Calculated properties

monoclinic Ca$_{3}$Ga$_{6}$BiSb$_{2}$ (space group C2/m) | PET-OMat-S (machine-learned potential) | volume per atom: 24.1 Å³ per atom